Calculated properties

With LAK, we obtain for Ti$_3$NbC$_2$N$_2$ [Pmm2, #25] a density of states within about 0.2 eV of the Fermi energy of 0.443 states/eV per atom, a spin polarization around the Fermi energy of 2.88 % and a largest atomic spin magnetic moment of 0.465 Bohr magnetons.
Calculations on TaRu$_4$CN$_4$ [P3m1, #156] (at the lattice parameters of TaMo$_4$CN$_4$) with mBEEF yield a density of states within about 0.2 eV of the Fermi energy of 0.759 states/eV per atom.
Calculations on PdFeOTe [P4/nmm] (at 4.5 GPa) with LDA+U yield a density of states within about 0.2 eV of the Fermi energy of 0.466 states/eV per atom, a spin polarization around the Fermi energy of -2.51 % and a largest atomic spin magnetic moment of 3.693 Bohr magnetons.
With r²SCAN, we obtain for the Nb-V-Mo compound Nb$_5$VMo$_2$ [C2, #5] ([100] axis strained uniaxially by -3%) a density of states within about 0.2 eV of the Fermi energy of 0.927 states/eV per atom, a strain-induced change in total energy of 4.015 meV/atom and a uniaxial stress (tension positive) of -3.839 GPa.
Calculations on vanadium tungsten nitride (VW$_3$N$_4$) [Amm2, #38] with HSE06 yield a density of states within about 0.2 eV of the Fermi energy of 0.408 states/eV per atom.
With OFR2, we obtain for the Pt-Cu-Al compound Pt$_2$CuAl$_4$ [P4/mmm, #123] a density of states within about 0.2 eV of the Fermi energy of 0.297 states/eV per atom.
Calculations on the Hf-Zr-Cu-In compound HfZrCuIn [I4/mmm, #139] (under 15 GPa) with HSE06 yield a density of states within about 0.2 eV of the Fermi energy of 0.495 states/eV per atom.
With BEEF-vdW, we obtain for NbPt3 [Pm-3m] a density of states within about 0.2 eV of the Fermi energy of 1.453 states/eV per atom and a Fermi-surface average of v$_F$ of 2.241 10⁵ m/s.
Calculations on the Hf-Zn compound Hf$_5$Zn [P-62m, #189] with HSE06 yield a density of states within about 0.2 eV of the Fermi energy of 0.436 states/eV per atom, a VRH shear modulus G of 63.54 GPa, a Hill-averaged Young's modulus of 158.4 GPa, an elastic modulus C$_{11}$ of 183.5 GPa, an elastic modulus C$_{12}$ of 52.15 GPa and an elastic modulus C$_{13}$ of 68.57 GPa.
With HISS, we obtain for HfAuAg2 [I4/mmm] a density of states within about 0.2 eV of the Fermi energy of 0.399 states/eV per atom and a Fermi-surface average of v$_F$ of 5.823 10⁵ m/s.
Calculations on calcium gallium oxide (Ca$_3$GaO) [Pm-3m, #221] (+0.8% isotropic strain within the (001) plane) with HSEsol yield a density of states within about 0.2 eV of the Fermi energy of 0.525 states/eV per atom.
With HSE06, we obtain for GeNb$_3$C$_3$Sn [Pmm2, #25] (+1% isotropic strain within the (001) plane) a density of states within about 0.2 eV of the Fermi energy of 0.378 states/eV per atom.
With r²SCAN, we obtain for Hf$_2$SiO [P6$_3$/mmc, #194] a density of states within about 0.2 eV of the Fermi energy of 0.264 states/eV per atom.
Calculations on BaSbAs [Amm2, #38] with HSE06 (remark: doubtful) yield a density of states within about 0.2 eV of the Fermi energy of 0.239 states/eV per atom.
With PBEsol, we obtain for magnesium scandium hafnium nitride (MgSc$_2$HfN$_4$) [P2/m, #10] ([100] axis strained uniaxially by +2%) a density of states within about 0.2 eV of the Fermi energy of 0.042 states/eV per atom, a strain-induced change in total energy of 5.136 meV/atom and a uniaxial stress (tension positive) of 7.347 GPa.
Calculations on the Pt-Pd compound Pt$_5$Pd$_3$ [R-3m, #166] with r²SCAN yield a density of states within about 0.2 eV of the Fermi energy of 1.730 states/eV per atom.